compound & case & functional & remark & binding energy relative to the solute's most stable bulk Ir site, negative when bound [eV] \\
\hline
interstitial carbon impurity in an asymmetric Σ75 coincidence boundary of fcc iridium, (3 -4 0)/(2 -11 10), 52.2° & site ranked 1 of 160 from the most stable by a learned potential, 0.9 solute atoms per nm² & r²SCAN & not checked against measurements & -1.83 \\